First-principles data

Li2CdS2 (Pna21)
functional: r2SCAN+rVV10
energy of formation: -1.14 eV/atom

Li4GaAl3Te4Se4 (P1)
functional: HSE06+D3
energy of formation: -0.97 eV/atom

Sc2Nb2F13 (P-1, No. 2)
functional: r2SCAN
energy of formation: -3.65 eV/atom

ZnGa2SiN4 (Pmn21)
functional: HSE06
energy of formation: -0.72 eV/atom